| Formula | Space group | System | Method | WF [eV] | lab value |
|---|---|---|---|---|---|
| CrB-type ScSi | Cmcm | (111) surface | r2SCAN | 4.09 | - |
| (40-1)-oriented Ir4La8Ca surface | C2/m, monoclinic | - | r2SCAN | 2.62 | - |
| (110)-oriented Ir3Cr surface | Pm-3m, cubic | - | r2SCAN | 4.75 | - |
| hcp Hf | P63/mmc | (11-21) surface | r2SCAN | 3.41 | Hf (hcp, P63/mmc): work function 3.9 eV (photoemission) |
| (111)-oriented Sn2Zr surface | Fddd, orthorhombic | - | r2SCAN | 4.23 | - |
| (02-21)-oriented K2Si surface | R-3m, rhombohedral | - | r2SCAN+rVV10 | 1.89 | - |
| (101)-oriented Cu5S4 surface | I-42m, tetragonal | - | RPBE | 5.70 | - |
| (11-20)-oriented Bi2AsTe surface | R-3m, rhombohedral | - | r2SCAN+rVV10 | 4.15 | - |
| Sc2Ir3Al | Cmmm | (151) surface | PBEsol | 4.07 | - |
| (40-1)-oriented TlAu2Sb2 surface | C2/m, monoclinic | - | r2SCAN+rVV10 | 4.35 | - |
| (100)-oriented Ni7CoSi8 surface | P-1, triclinic | without spin polarization | PBEsol | 4.68 | - |
| (110)-oriented InGd3Si surface | Cmmm, orthorhombic | - | r2SCAN | 3.38 | - |
| (010)-oriented Sn2InRh2 surface | Pmmn, orthorhombic | - | r2SCAN | 4.53 | - |
| Ti3PtC | Imma | (100) surface | r2SCAN | 2.92 | - |
| (110)-oriented Pd5B surface | P21/c, monoclinic | - | RPBE | 4.57 | - |
| (100)-oriented NiLaSb2 surface | P4/nmm, tetragonal | without spin polarization | r2SCAN+rVV10 | 3.80 | - |
| V5Ge3B | P63/mcm | (11-20) surface | r2SCAN | 4.61 | - |
| Cs3In2Bi2 | Immm | (001) surface | r2SCAN+rVV10 | 1.68 | - |
| (0001)-oriented Zr2NiTe4 surface | P-3m1, trigonal | - | r2SCAN+rVV10 | 5.23 | - |
| (10-12)-oriented SnCo surface | P63/mmc, hexagonal | - | r2SCAN | 4.22 | - |
| (112)-oriented BeCoTa4 surface | P4/mcc, tetragonal | without spin polarization | r2SCAN | 4.22 | - |
| (10-11)-oriented Ga4Nb5 surface | P63/mcm, hexagonal | - | r2SCAN | 4.06 | - |
| Ti3SiN | Cmcm | (130) surface | r2SCAN | 4.05 | - |
| Cr3B2 | P4/mbm | (211) surface | r2SCAN | 4.46 | - |
| (310)-oriented Ti8GaN4 surface | I4/m, tetragonal | - | r2SCAN | 3.78 | - |
| Ga2Ti7O6 | C2/m | (40-1) surface | r2SCAN | 4.25 | - |
| (221)-oriented Pt2Pd3La surface | Cmmm, orthorhombic | - | LDA | 4.53 | - |
| (001)-oriented Nb5Se2 surface | I4/mmm, tetragonal | - | vdW-DF3-opt2 | 4.31 | - |
| (310)-oriented AgTh2 surface | I4/mcm, tetragonal | - | r2SCAN+rVV10 | 3.34 | - |
| (210)-oriented IrCoV6 surface | Pm-3, cubic | - | r2SCAN | 4.39 | - |
| (100)-oriented GeIrSe surface | P21, monoclinic | - | r2SCAN | 5.04 | - |
| (02-21)-oriented Pd4La3 surface | R-3, rhombohedral | - | r2SCAN | 2.69 | - |